Computed values

With r²SCAN+rVV10, we obtain for dirubidium telluride (space group I4_1/amd) an average volume per atom of 71.8 A^3/atom.